Computed values

According to r2SCAN, Sr2HgAsSb (space group Cmc21) (+1% biaxial strain in the (001) plane) has a mean atomic volume of 31.8 Å^3/atom.

At the r2SCAN level, IrAg2CuAl4 (space group P3m1, #156) shows a mean atomic volume of 15.7 Å^3/atom.

At the PET-OMat-S (machine-learned potential) level, Mn3Co4Sn2 (space group P-3m1) shows a mean atomic volume of 13.5 Å^3/atom.

According to vdW-DF3-opt2, WPdTe3Se (space group P3m1, #156) has a mean atomic volume of 24.3 Å^3/atom.